When a hydrogen substitutional on oxygen in Ca$_{4}$AsBiO (I4mm, no. 107) (1 in 5) is calculated with DD-r²SCANH, the calculated widest gap near the Fermi level is 1.274 eV, the calculated gap between filled and empty levels is 0.695 eV, the net spin moment of the cell is 1 μB and the largest spin moment on one atom is 0.060 μB.